Computed values

the gas-phase dissociative ionization e⁻ + GeF2(NH2)2 → GeF2(NH2) + NH2⁺ + 2 e⁻; PBE0-D3(BJ)//ωB97X-D3(BJ) (remark: not checked against measurements); thermochemical threshold energy at 0 K: 14.76 eV
gas-phase ion-pair formation e⁻ + GaHEt2 → GaHEt⁺ + C2H5⁻ + e⁻; ωB97M-V//ωB97X-D3(BJ) (remark: not checked against measurements); thermochemical threshold energy at 0 K: 9.52 eV
dissociative ionization of gas-phase SiHBrI by electron impact to give SiBrI⁺ + H + 2e⁻; r²SCAN-D4//ωB97X-D3(BJ) (remark: not checked against measurements); thermochemical threshold energy at 0 K: 10.96 eV
dissociative electron capture by gaseous TaCl₂(NH₂) to give TaCl(NH₂)⁻ and atomic chlorine; CCSD(T)//ωB97X-D3(BJ) (remark: not checked against measurements; a ground state's spin is unsure); thermochemical threshold energy at 0 K: 3.86 eV
the gas-phase dissociative electron attachment e⁻ + Sc(MeCp) → Sc + MeCp⁻; B2GP-PLYP-D3(BJ)//ωB97X-D3(BJ) (remark: not checked against measurements); thermochemical threshold energy at 0 K: 1.78 eV
gas-phase dissociative electron attachment e⁻ + TeMeBr → TeMe + Br⁻; r²SCAN-D4//ωB97X-D3(BJ) (remark: not checked against measurements); thermochemical threshold energy at 0 K: -1.13 eV
reaction RhCl₂Br(g) + e⁻ → RhCl₂⁺(g) + Br⁻(g) + e⁻; B2GP-PLYP-D3(BJ)//ωB97X-D3(BJ) (remark: not checked against measurements; a ground state's spin is unsure); thermochemical threshold energy at 0 K: 8.56 eV
gas-phase DEA channel TaF(NH₂) + e⁻ → TaF + NH₂⁻; PBE0-D3(BJ)//ωB97X-D3(BJ) (remark: not checked against measurements; a ground state's spin is unsure); thermochemical threshold energy at 0 K: 4.00 eV